Computed values

cubic perovskite CsYbF3 [Pm-3m]; DFT-r2SCAN; shortest Yb–F distance: 2.30 Å; shortest Cs–F distance: 3.25 Å
layered perovskite Sr2RuO4 [I4/mmm]; DFT-r2SCAN; shortest Ru–O distance: 1.95 Å; shortest Sr–O distance: 2.44 Å